Calculated properties

In2Ga5N7 in I-4m2, +1.6% biaxial strain in the (001) plane; GGA-PBEsol; lattice parameter along the a axis: 3.319 angstrom; c: 32.05 angstrom; density: 6.360 g/cm3; mean NN distance: 1.994 angstrom; smallest first-neighbour distance of gallium: 1.967 angstrom; longest Ga bond length in the first coordination shell: 1.974 angstrom
CaSnZnO3 in P4mm; rev-vdW-DF2; cell volume per atom: 15.6 Å^3/atom
NbO5Ta in P21/m; SevenNet-l3i5 (machine-learned potential); cell volume per atom: 14.4 Å^3/atom
PtS2Se2Sn in P3m1; PET-OMat-S (machine-learned potential) (remark: doubtful: it includes the strain energy of another functional's geometry); ΔHf: -0.37 eV atom⁻¹